LDA + Kubo-Greenwood on PBEsol geometries gives randomly located oxygen interstitial defects (O_i) in Si2 W1 in I4/mmm (defect-to-lattice-site ratio 12.2:100, frozen ions, orientationally averaged) (remark: not checked against measurements; the true value may be far higher, owing to localization; the host has few or slow carriers, so it may be off severalfold) a ρ0 of 676 μΩ cm and a ρ_res/c (c = defect concentration) of 56 μΩ cm per % of sites.
RPBE//r²SCAN+rVV10 predicts that the reaction AsH3(g) → AsH2* + H* (dissociative adsorption) at the two atoms of one dimer (bare Ge and bare Ge) on clean Ge(001)-2x1 with its in-plane lattice constant changed by +1.5% (in-plane supercell area 2.64 nm²) (remark: r2SCAN+rVV10 missed its lab check on barriers) has an activation energy from the adsorbed state of 0.69 eV, an apparent barrier referenced to separated reactants of 0.49 eV and an Ea,rev of 1.52 eV.
harmonic transition-state theory on optB88-vdW//rev-vdW-DF2 predicts that the reaction CHOH* → HCO* + H* on Ir(211) (remark: the same calculation in rev-vdW-DF2 missed its lab check on barriers) has a log10 of the forward rate coefficient in s⁻¹ at 200 °C of 7.7, a log10 of the forward rate coefficient in s⁻¹ at 300 °C of 8.7, a log10 of the forward rate coefficient in s⁻¹ at 400 °C of 9.4 and a log10 kb (s⁻¹ per site, unit coverages) at 300 °C of 2.7.
HSE06-D3(BJ)//r²SCAN+rVV10 predicts that the reaction Si2H6(g) → Si2H5* + H* (dissociative adsorption) at the two atoms of one dimer (bare Ge and bare Ge) on clean 2-layer Ge/Si(001)-2×1 (in-plane supercell area 2.36 nm²) (remark: r2SCAN+rVV10 missed its lab check on barriers) has an activation energy from the adsorbed state of 0.59 eV, an apparent barrier referenced to separated reactants of -0.15 eV, an Ea,rev of 1.79 eV and an Ea,overall (largest energy increase from any state to a later one) of 0.59 eV.
harmonic transition-state theory on r²SCAN+rVV10//rev-vdW-DF2 gives the reaction CH3CHO* → CH2CHO* + H* on Cu(111) (remark: the same calculation in rev-vdW-DF2 missed its lab check on barriers) a log10 of the forward rate coefficient in s⁻¹ at 200 °C of 5.0, a log10 of the forward rate coefficient in s⁻¹ at 300 °C of 6.1, a log10 of the forward rate coefficient in s⁻¹ at 400 °C of 6.9, a log10 kb (s⁻¹ per site, unit coverages) at 300 °C of 5.4 and a log10 of the reactive sticking probability at 300 °C of -5.4.
CCSD(T)//ωB97X-D3(BJ) gives gaseous Mg(iPr)Cl (name: chloro(isopropyl)magnesium) (remark: not checked against measurements) a vertical ionization potential of 8.80 eV, an adiabatic ionisation energy of 8.07 eV, an adiabatic electron affinity (AEA) of 0.61 eV and a VDE (anion) of 1.16 eV.
PBEsol ΔSCF on r²SCAN+rVV10 geometries gives a surface O atom (bonded to H and Si, and to Hf of the adsorbate; level with the adsorbate-free surface's top heavy atom) beside the adsorbed product of the step O-Hf(NEtMe)3* + Me2NNH2 → O-Hf(NEtMe)2(NHNMe2)* + HNEtMe (earlier: Hf(NEtMe)4 binds at O-H and loses NEtMe as HNEtMe) on α-cristobalite SiO₂(101) surface with 4.9 single silanol groups per nm² (θ = 0.61 nm⁻²) (remark: its lab check passed, but had no case like this; the product may have lower forms) an O 1s binding energy (referenced to the vacuum level of the adsorbate-free surface, calibrated to one measured line) of 538.73 eV and an O 1s core-level shift with respect to the substrate line of 0.78 eV.
r²SCAN with HSE06 band edges predicts that an Ir atom occupying a Zr lattice site (IrZr) in O2 Zr1 in Pca2₁ (remark: such peaks were too low in GaN) has a vertical emission energy for radiative electron capture by the 0 state of 1.97 eV.
DFT-PBEsol predicts that cleavage through a sheet of Sn on Fe sites in the (110) plane of Fe in Im-3m (4.55 Sn per nm² or 1 per 4 primitive cells of the plane, neutral cell, cut between atomic planes 1.97 Å apart) has an energy per unit area to pull the two half-crystals rigidly apart by 0.25 Å of 0.392 J m-2, an energy per unit area to pull the two half-crystals rigidly apart by 0.45 Å of 1.001 J m-2, an energy per unit area to pull the two half-crystals rigidly apart by 0.53 Å of 1.267 J m-2, an energy per unit area to pull the two half-crystals rigidly apart by 0.65 Å of 1.664 J m-2, an energy per unit area to pull the two half-crystals rigidly apart by 0.9 Å of 2.427 J m-2 and an energy per unit area to pull the two half-crystals rigidly apart by 1.4 Å of 3.523 J m-2.
CCSD(T)//ωB97X-D3(BJ) predicts that the gas-phase ion-pair formation e⁻ + CoH2F → CoHF⁺ + H⁻ + e⁻ (remark: not checked against measurements; some of this molecule's thresholds have a large triples correction; a ground state's spin is unsure; a species has a lower, rearranged form) has a thermochemical reaction threshold ΔE(0 K) of 10.62 eV.
DFT-r2SCAN predicts that Ag substituting for Ru at the I2 intrinsic stacking fault on (0001) in Ru in P6₃/mmc (remark: not checked against measurements; the reference site may not be converged) has a segregation energy at the site closest to the fault plane (negative = bound) of -0.652 eV.
ωB97M-V with measured sublimation enthalpies and rev-vdW-DF2's formation energy of the solid predicts that the reaction Nb(CH3)3Cl2(g) + 3 SiH3CH3(g) → NbSi2(s) + SiCl2(g) + 3/2 H2(g) + 6 CH4(g) (remark: this method missed its lab check) has a ΔH_rxn(298 K) of -4.60 eV.
B3LYP-D4/C-PCM with no outer waters gives [Al(C₆H₅O₂)(H₂O)₄]2+ in water (octahedral, singlet, ligand bound by 1 phenolic O and 1 phenolic OH, protonated at coordinated phenolic O; ligand, in any protonation state: catecholate) an O-H bond distance (most positive H) of 0.973 Å, a zero-point energy (ZPE) of 527.9 kJ mol⁻¹ and a number of atoms coordinated to Al of 6.
RPBE gives the P-doped Σ7 (321)[1̄11] symmetric tilt grain boundary of bcc W (1.06 at/nm² of solute) (remark: the same calculation in r2SCAN missed its lab check) a solute segregation energy from its most stable site in bulk W to the most favourable segregation site (negative for exothermic segregation) of -2.33 eV.
B2GP-PLYP-D3(BJ)//ωB97X-D3(BJ) predicts that dissociative electron attachment to gas-phase ReO₃Cl yielding ReO₃⁻ + Cl (remark: not checked against measurements) has a thermochemical reaction threshold ΔE(0 K) of 0.98 eV.
PW6B95-D3(BJ)//ωB97X-D3(BJ) gives the gas-phase insertion MoO2F2 + SiCl2 → MoO2(SiCl2F)F (remark: the same calculation in ωB97M-V missed its lab check on transition metals' reaction enthalpies; a species has a lower, rearranged form) a ΔH_rxn at 298 K of -157.8 kJ mol⁻¹.
r²SCAN with semicore states gives an O atom (bonded to 4 In at 2.13 to 2.35 Å) in a-In–Ga–Zn–O with cation ratio In:Ga:Zn = 5:1:6 (sample 2, generated by quenching, no defect introduced) (remark: such values missed their lab check; a learned potential made the glass) a ¹⁷O quadrupole coupling constant (C_Q) of -1.11 MHz.
r²SCAN+rVV10//rev-vdW-DF2 gives scission of surface-bound CH₃C(CH)CH₂ into surface-bound CH₃CCH₂ and CH on the N/Ti termination of TiN(100) (remark: not checked against measurements) a ΔE of reaction with adsorbates at infinite separation of 1.20 eV.
r²SCAN+rVV10 predicts that P42/nmc tetragonal ZrO₂ containing 6.25% lutetium and 6.25% niobium on the metal sites (fully relaxed, single Zr₂₈Lu₂Nb₂O₆₄ SQS) has an ECN of O of 3.2 and a mean bond length around O of 2.144 Å.
harmonic transition-state theory on r²SCAN+rVV10//rev-vdW-DF2 gives the elementary step *MoO₂ → *MoO + *O on tetragonal-phase MoSi₂(110) with mixed Mo/Si termination (remark: the same calculation in rev-vdW-DF2 missed its lab check on barriers) a log10 of the forward rate coefficient in s⁻¹ at 200 °C of -3.2, a log10 of the forward rate coefficient in s⁻¹ at 300 °C of -0.5, a log10 of the forward rate coefficient in s⁻¹ at 400 °C of 1.5 and a log10 kb (s⁻¹ per site, unit coverages) at 300 °C of 7.6.
PBEsol (partly with r²SCAN force constants) + T-matrix and Boltzmann transport predicts that a La atom occupying a C lattice site (LaC) in 4H-SiC in P6₃mc (4H stacking, hexagonal C position, Q = -1, La relaxed off-centre, free-carrier scattering not included, orientation-averaged) (remark: the same calculation in r2SCAN missed its lab check on dopants that give free carriers; the defect's scattering is probably a little low; from a small supercell, whose images affect the defect strongly) has a κph (T = 300 K, n_def = 1 × 10¹⁷ cm⁻³) of 419 W/(m K), a lattice thermal conductivity at 300 K for a defect concentration of 1 × 10¹⁸ cm⁻³ of 380 W/(m K), a 300 K lattice thermal conductivity at a defect density of 1E19 cm-3 of 261 W/(m K) and a lattice contribution to the thermal conductivity at 300 K with 1 × 10²⁰ defects per cm³ of 104 W/(m K).
PBEsol on rescaled r²SCAN geometries predicts that a freestanding 0.79-nm-thick (001)-oriented thin film of Mo2 N1 in I4₁/amd (number of atomic layers N = 12) (remark: not checked against measurements) has an excess energy with respect to bulk at 0 K of 0.360 eV atom⁻¹ and a surface excess energy based on nominal area at 0 K of 1.93 J m-2.
PBE0-D3(BJ)//ωB97X-D3(BJ) predicts that the gas-phase dissociative ionization e⁻ + SiCl2(thf) → SiCl2 + THF⁺ + 2 e⁻ (thf: tetrahydrofuran) (remark: not checked against measurements) has a thermochemical reaction threshold ΔE(0 K) of 9.87 eV.
ωB97M(2)//PBE0-D3(BJ) gives the gas-phase reaction ZnCl2(py) → ZnCl2 + pyridine (py: pyridine) (remark: not checked against measurements) a bond dissociation enthalpy at 298 K of 109.8 kJ mol⁻¹.
DFT-HSE06 predicts that the complex formed by a N atom occupying an O lattice site and an O vacancy defect (NO–VO) in Mg1 O1 (ground-state configuration in each charge state) (remark: not checked against measurements) has a lowest of the three principal elastic dipole components, charge -1, Fermi level pinned to the VBM (positive = lattice dilation) of 6.8 eV, an elastic dipole tensor, middle principal component, q = -1, EF at VBM, positive if the defect expands the lattice of 7.4 eV and a highest elastic dipole principal value for the defect with charge -1, Fermi level at the top of the valence band (expansion positive) of 7.7 eV.
ωB97X-D3(BJ) gives gaseous CF3CF=CH2⁺ (doublet, cation of: 2,3,3,3-tetrafluoropropene) a lowest Hirshfeld spin population on one C atom that bears no H of 0.01, a highest Hirshfeld spin population on one C atom that bears no H of 0.30, a least positive Hirshfeld spin population of any fluorine atom of 0.01 and a highest Hirshfeld spin population among the fluorine atoms of 0.12.
harmonic transition-state theory on RPBE//rev-vdW-DF2 gives the reaction CHCHCCHCHC* → CCHCHCCHC* + H* on Ni(111) a log10 of the forward rate coefficient in s⁻¹ at 200 °C of 8.8, a log10 of the forward rate coefficient in s⁻¹ at 300 °C of 9.7, a log10 of the forward rate coefficient in s⁻¹ at 400 °C of 10.3 and a log10 kb (s⁻¹ per site, unit coverages) at 300 °C of 8.0.
DFT (LDA) gives SrTiO₃ (perovskite, 4 f.u.) with W-for-Ti substitution (×1) and Sr vacancy (×1) (stress-free P1 cell, most stable ordering found, pseudocubic frame with a ≤ b ≤ c) (remark: not checked against measurements) a lattice parameter a of 3.818 Å, a b-axis lattice constant of 3.828 Å, a c of 3.896 Å, a V per formula unit of 56.93 Å^3, a mean octahedron–anion–octahedron bond angle of 169.6 deg and a largest departure of a unit-cell angle from 90° of 0.1 deg.
r²SCAN on r²SCAN+rVV10 geometries gives the reaction B-N + NH3 → B-NH2 + H-N of one molecule with one B-N bond in amorphous sp²-bonded BN (at one 1.46 Å bond picked as typical, with the attacked B bonded to 3 N, and the leaving N to 3 B at angles of 106° and 128° to the bond) (remark: the same calculation in r2SCAN+rVV10 missed its lab check on reaction energies; the glass is a bond-switching model; other bonds change too) a reaction energy ΔE referenced to the isolated molecule and the bare glass, negative if favorable of 0.48 eV.
r²SCAN+rVV10 predicts that Pca2₁ HfO₂ with 6.25% Al on cation sites, compensated by vacancies on 1.56% of O sites (fully relaxed, single Hf₃₀Al₂O₆₃ SQS) (remark: not checked against measurements) has a calculated electronic band gap (counting any defect levels) of 4.3 eV.
r²SCAN + spin-orbit coupling predicts that NbNiAs2 in Pnma (r2SCAN structure, axes b < a < c) has an average carrier speed at the Fermi level of 3.60 ×10⁵ m/s.
r²SCAN+rVV10//rev-vdW-DF2 gives dissociation of adsorbed SiBrCH₃ into SiCH₃* and Br* on Si-terminated TaSi₂(101̄2) (remark: the same calculation in rev-vdW-DF2 missed its lab check) a barrier height from the adsorbed reactant to the transition state of 0.18 eV.